## Co2B (I4/mcm), (112) surface
DFT-r2SCAN results
surface formation energy: 2.8 J/m2

## Co3IrGe3Sb6Te3 (R-3), (10-11) surface, no spin
DFT-r2SCAN results
surface formation energy: 0.8 J/m2

## (100) monoclinic TaFe2Ru9Ga2Al4 surface (C2/m, No. 12)
DFT-r2SCAN results
surface formation energy: 2.7 J/m2

## (103) orthorhombic CsAlSb4 surface (Pnma, No. 62)
r2SCAN+rVV10 results
remark: perhaps lowered by a distortion
surface formation energy: 0.5 J/m2

## (201) orthorhombic ReRuB surface (Cmmm, No. 65)
DFT-r2SCAN results
remark: perhaps lowered by a distortion
surface formation energy: 1.0 J/m2

## (121) tetragonal CuGaSi2As4 surface (I-4, No. 82)
r2SCAN+rVV10 results
surface formation energy: 1.0 J/m2

## (120) tetragonal FeAl4N5 surface (I-4, No. 82)
DFT-r2SCAN results
surface formation energy: 2.3 J/m2

## (100) rock-salt hafnium nitride surface (Fm-3m, No. 225)
DFT-r2SCAN results
surface formation energy: 1.7 J/m2

## (001) tetragonal KBe4As3 surface (P4/mmm, No. 123)
DFT-r2SCAN results
surface formation energy: 0.3 J/m2

## (01-18) rhombohedral BePtO3 surface (R-3c, No. 167)
DFT-r2SCAN results
surface formation energy: 1.9 J/m2

## (112) tetragonal Mg5Cd2Ga surface (I4/mcm, No. 140)
DFT-r2SCAN results
surface formation energy: 0.7 J/m2

## Sc3Al8Ge (C2/m), (22-1) surface
DFT-r2SCAN results
surface formation energy: 1.1 J/m2